First-principles data

Within DFT (r2SCAN), ordered Mg0.2Zn0.8Se0.2Te0.8 (Imm2) (-1.2% uniaxial strain along [001]) (remark: without LO-TO splitting) is found to have a highest optical phonon frequency at Γ of 304 cm⁻¹. C2INO (P-1) was studied in DFT (LDA) (remark: without LO-TO splitting), where its highest optical phonon frequency at Γ equals 2248 cm⁻¹.